DFT results

r2SCAN meta-GGA gives lateral N diffusion within the coincidence-lattice interface of Cu(111) on Ti-terminated TiN(111) (4:3 coincidence cell, rotation angle 30°, TiN strained by -2.4% and -2.4%) (remark: this method missed its lab check; an idealized interface) an energy of N in the substitutional position above its ground-state configuration there of 0.69 eV and an E(N_i) − E(most stable N state there) of 0.00 eV.

rev-vdW-DF2 gives N diffusion along the coincidence interface of Ir(111) with two sheets of graphene (matched at 13:16 surface cells, rotated by 13.9°, graphene strained by -0.5% and -0.5%) (remark: the same calculation in r2SCAN missed its lab check; an idealized interface) an energy of N in the substitutional position above its ground-state configuration there of 1.31 eV and an E(N_i) − E(most stable N state there) of 0.00 eV.

GGA-PBEsol predicts that N diffusion along the Σ5 twist grain boundary on the (001) plane of fcc Cu (remark: the same calculation in r2SCAN missed its lab check) has an energy of N in the substitutional position above its ground-state configuration there of 0.76 eV and an E(N_i) − E(most stable N state there) of 0.00 eV.

GGA-PBEsol gives N diffusion along the coincidence interface between Rh (111) and the O-terminated (0001) face of α-quartz SiO2 (13:4 coincidence cell, rotation angle 13.9°, SiO2 strained by -1.5% and -1.5%) (remark: the same calculation in r2SCAN missed its lab check; an idealized interface) an energy of N in the substitutional position above its ground-state configuration there of 0.35 eV.

r2SCAN meta-GGA predicts that N diffusion along the coincidence interface of Ru(0001) with O-terminated α-quartz SiO2(0001) (matched at 13:4 surface cells, rotated by 13.9°, SiO2 strained by -0.9% and -0.9%) (remark: this method missed its lab check; an idealized interface) has an energy of N in the substitutional position above its ground-state configuration there of 1.17 eV.

RPBE predicts that in-plane diffusion of N in the Σ3 (111)/[1-10] symmetric tilt GB of BCC Ta (remark: the same calculation in r2SCAN missed its lab check) has an energy of N in the substitutional position above its ground-state configuration there of 0.85 eV and an E(N_i) − E(most stable N state there) of 0.00 eV.